crystal, space group, case, theory, result
Ga5InAl2As7Sb, "Pm, No. 6", uniaxial strain ε = +1% along [001], r2SCAN meta-GGA, elastic strain energy 0.822 meV atom⁻¹; uniaxial normal stress (compression negative) 1.136 GPa
InGa3P4, P3m1, -1% biaxial strain in the (10-10) plane, GFN1-xTB (tight binding), elastic strain energy 2.098 meV atom⁻¹; mean in-plane stress σ_∥ (positive = tensile) -1.480 GPa